## trigonal MoZrSi2C4 (P3m1, no. 156), P3m1 ordered phase, 10% dissimilar pairs
DFT (r2SCAN) results
formation energy: 0.0 eV per atom

## chalcopyrite CuBSe2, -0.5% equibiaxial strain in (100)
DFT-PBEsol results
hole mass (harmonic mean over directions): 0.332 m_e
median energy of the optical transitions: 4.509 eV
energy relative to the unstrained cell: 0.399 meV/atom
mean in-plane stress, positive in tension: -0.739 GPa

## Cs2KCrF6 (Fm-3m)
LDA+U results
shear modulus (Hill average): 23.76 GPa
Young's modulus (Hill average): 61.71 GPa
elastic constant C11: 101.9 GPa
elastic constant C12: 25.74 GPa
elastic constant C44: 17.15 GPa
largest spin moment on one atom: 2.530 μB

## tetragonal TiBaSe3 (P4mm, no. 99)
DFT (r2SCAN) results
formation energy: -1.7 eV per atom

## Mo5Ag3 (Cmm2)
hybrid DFT (HSE06) results
computed band gap: 0.0 eV

## CaSi4O4 (I41/amd)
hybrid DFT (HSE06) results
density: 1.862 g/cm³
mean distance to the nearest neighbour: 1.725 Å
lattice constant a: 7.274 Å
lattice constant c: 14.59 Å
mean distance from the Si site to its first shell of neighbours: 1.699 Å

## tetragonal Co4WTi5 (P4/mmm, no. 123)
DFT (r2SCAN) results
bulk modulus: 191 GPa

## orthorhombic Zn2CuBa (Cmcm, no. 63)
DFT-PBEsol results
reflectance at 589 nm: 60.10 %
refractive index at 589 nm: 1.794
extinction coefficient at 589 nm: 3.190
refractive index at 193 nm: 0.828
extinction coefficient at 193 nm: 1.426

## RbMnCl3 (Pm-3m)
PBEsol+DMFT results
largest lasting moment of a d shell in the paramagnet: 4.850 μB
largest instantaneous moment of a d shell: 4.865 μB

## rhombohedral BeCd6S3Te4 (R3m, no. 160), external pressure of 4 GPa
hybrid DFT (HSE06) results
computed band gap: 1.0 eV

## tetragonal Co5Ti4Mg (P4/mmm, no. 123)
DFT (r2SCAN) results
remark: doubtful
density of states within about 0.2 eV of the Fermi level: 0.447 states/eV per atom
largest spin moment on one atom: 1.369 μB

## Rb2MnBr4 (Fmmm), +2% uniaxial strain along [001], other dimensions held
DFT-PBEsol results
hole mass (harmonic mean over directions): 1.414 m_e
largest spin moment on one atom: 4.185 μB
energy relative to the unstrained cell: 1.126 meV/atom
uniaxial stress, positive in tension: 0.624 GPa